Computed values

- monoclinic AgTeS2O8 (C2/m, No. 12): r2SCAN+rVV10 electron effective mass 9.20 electron masses
- AlB2-type HfB2 (P6/mmm, No. 191): r2SCAN permittivity at 633 nm (ε1) 3.2, permittivity at 633 nm (ε2) 22
- orthorhombic La3Zn4Ge4 (Immm, No. 71): r2SCAN interband ε2 (0.5 eV) 24, interband ε2 (0.75 eV) 23, interband ε2 (1 eV) 27, interband ε2 (1.25 eV) 25, interband ε2 (1.5 eV) 21, interband ε2 (2 eV) 20
- orthorhombic NaB3H8 (Pmn2_1, No. 31): r2SCAN+rVV10 electron mass (along c) 1.4 m_e, electron mass (along a) 1.5 m_e, electron mass (along b) 4.1 m_e